First-principles data

- ZnInGa (P4/nmm, No. 129): DFT-r2SCAN calculated electronic band gap 0.00 eV
- Sr₂AsBr (R3̄m, No. 166), +1.2% biaxial strain in the (0001) plane: WC atomic volume 32.5 A^3/atom
- IrCu3Al2 (Cmmm): DFT-HSE06 minimum optical phonon frequency ω_min at the Γ point (imaginary modes negative) 116.4 1/cm
- CdBe₄S₂Se₃ (Imm2, No. 44), -1.5% uniaxial strain along [010]: DFT-PBEsol atomic volume 17.4 A^3/atom
- Y₂O₂Te (I4/mmm, No. 139), -1.6% biaxial strain in the (110) plane: DFT-PBEsol ε_⊥ (normal to the (110) plane) 0.864 %
- Ta5Cu (P2/m): PBEsol+SOC calculated electronic band gap 0.00 eV
- NbRuIrCu (Pmmm, No. 47): HSEsol bulk elastic modulus 287 GPa
- MgY₃GaSi (I4/mmm, No. 139): DFT-r2SCAN D_calc 4.530 g/cc, avg. NN distance r_NN 3.089 Å, a 5.111 Å, length of lattice vector c 21.83 Å, average distance from Ga to its 8 nearest neighbors 3.096 Å, average distance from Si to its 8 nearest neighbors 3.096 Å